Formula & System & Method & Remark & Result \\
\hline
α-cristobalite SiO$_{2}$(101) slab terminated by 4.9 single Si–OH groups per nm² of surface & etch step (*O)3Si(NH2) + HCl(g) → (*O)3SiCl + NH3(g) (HCl replacing NH2), 1.63 nm² supercell & r2SCAN+rVV10 & - & E$_{HOMO}$ (slab, before reaction, vs. vacuum) -7.45 eV; E$_{LUMO}$ (slab, before reaction, vs. vacuum) -1.41 eV; vacuum-aligned highest occupied level of the product slab, free of gaseous products -8.23 eV; position of the slab's lowest empty electronic level after the step and loss of any gaseous product (vacuum level set to zero) -1.58 eV \\
hydroxylated α-Al$_{2}$O$_{3}$(0001) at 15.3 bridging OH per 100 Å², after replacing 15.3 OH per 100 Å² by Cl & surface unit cell of 1.37 nm² & r2SCAN+rVV10 & a rebuilt layer, which a real surface needn't reach & energy of the slab's highest occupied electronic state, with the vacuum level at zero -7.68 eV; conduction band edge position of the slab vs. vacuum -2.68 eV \\
initially bare monoclinic HfO2(-111), after replacing 5.3 O per nm² by 2 F each & 1.31 nm² cell & r2SCAN+rVV10 & - & energy of the slab's highest occupied electronic state, with the vacuum level at zero -8.43 eV; conduction band edge position of the slab vs. vacuum -4.00 eV \\
Si(100)-(2×1):H with one H per dimer atom & etch step (*Si)2(*SiH)SiH + HCl(g) → (*Si)(*SiH)SiHCl + *SiH (HCl breaking the Si-Si back bond; biaxially strained by -2%), 1.14 nm² supercell & r2SCAN+rVV10 & its k-points omit Γ, so the gap may be too wide & E$_{HOMO}$ (slab, before reaction, vs. vacuum) -5.05 eV; E$_{LUMO}$ (slab, before reaction, vs. vacuum) -3.39 eV; vacuum-aligned highest occupied level of the product slab, free of gaseous products -5.28 eV; position of the slab's lowest empty electronic level after the step and loss of any gaseous product (vacuum level set to zero) -3.63 eV \\
amorphous Si3N4 with 4.3 F and 4.3 NH per nm² & etch step F2(g) → F (on a further H) + F (on a further N), with the surface's N-H parted, which frees HF (the first reaction of F2 near the Si-N back bond of (*N)3SiF), at a site with one N that starts bonded to Si at 1.74, Si at 1.77 and Si at 1.79 Å, 1.16 nm² cell & r2SCAN+rVV10 & one patch of a glass that a learned potential made; one site of one small amorphous model; the surface is metastable, as it has a lower form & E$_{HOMO}$ (slab, before reaction, vs. vacuum) -6.24 eV; E$_{LUMO}$ (slab, before reaction, vs. vacuum) -2.20 eV \\